Simulation summary

Calculations on a manganese dopant on a zirconium site in monoclinic zirconium oxide (P21/c, No. 14) (overall spin moment 1 μB when the defect charge is +2, 2 μB when it is +1) with HISS (remark: the spin is unsure; may be a broken-symmetry spin state; such values missed their lab check) yield a vertical emission energy for radiative capture of an electron by the defect in charge state +2 of 3.89 eV.
Calculations on a hafnium–oxygen divacancy (V_Hf–V_O) in monoclinic hafnium dioxide (P21/c, No. 14) (O site with Hf coordination number 3 and average bond distance 2.08 Å, supercell moment 1 μB for charge -1, 0 μB for charge -2) with DFT-r2SCAN (remark: one charge is never the lowest (negative U); such energies were too low in their lab check) yield a vertical emission energy for radiative capture of an electron by the defect in charge state -1 of 2.39 eV.
With DFT-HSE06, we obtain for a rhodium dopant on a hafnium site in hafnium zirconate (Pc, No. 7) (overall spin moment 2 μB when the defect charge is +1, 1 μB when it is 0) (remark: the host also self-traps holes; such energies were too low in their lab check) a classical (Franck-Condon) emission energy for radiative hole capture at charge 0 of 0.19 eV and a vertical optical ionization energy, hole to the valence band, initial charge state +1 of 2.10 eV.
Calculations on an iron dopant on a silicon site in 3C-carborundum (F-43m, No. 216) (overall spin moment 3 μB when the defect charge is +1, 4 μB when it is 0) with DFT-HSE06 (remark: such energies were too low in their lab check) yield a vertical emission energy for radiative capture of an electron by the defect in charge state +1 of 1.37 eV, a Franck-Condon photoionization energy for electron release from charge 0 of 1.94 eV, a classical (Franck-Condon) emission energy for radiative hole capture at charge 0 of 0.28 eV and a vertical optical ionization energy, hole to the valence band, initial charge state +1 of 0.86 eV.
Calculations on a fluorine–vacancy defect pair (F_O–V_O) in α-aluminium oxide (net spin moment: 0 μB for charge +3, 1 μB for charge +2, metastable defect configuration for charge +2) with DFT-r2SCAN (remark: the pair isn't bound at some charges; such energies were too low in their lab check) yield a vertical emission energy for radiative capture of an electron by the defect in charge state +3 of 2.65 eV, a Franck-Condon photoionization energy for electron release from charge +2 of 6.02 eV, a classical (Franck-Condon) emission energy for radiative hole capture at charge +2 of 1.13 eV and a vertical optical ionization energy, hole to the valence band, initial charge state +3 of 4.50 eV.